Computed values

| formula | system | theory | remark | mean E_ads per F from HF(g) with release of ½ H2(g), negative for exothermic adsorption [eV] |
|---|---|---|---|---|
| a layer of atomic F on the Pd(111) surface | 5.0 F atoms/nm² | BEEF-vdW on rescaled rev-vdW-DF2 geometries | the same calculation in rev-vdW-DF2 missed its lab check on pure metals | 0.54 |
| Sc-terminated ScSi(010) surface covered by a layer of F atoms | axes c < a < b, 5.2 F atoms/nm² | rev-vdW-DF2 | this method missed its lab check on pure metals | -2.16 |
| a layer of atomic F on the Al/Co-terminated CoAl(110) surface | 10.3 F atoms/nm² | r²SCAN+rVV10 on rescaled rev-vdW-DF2 geometries | the same calculation in rev-vdW-DF2 missed its lab check on pure metals; the slab may have a lower magnetic state; magnetic, but relaxed without spin; metastable, as a structure with another adatom moved lies lower | -1.18 |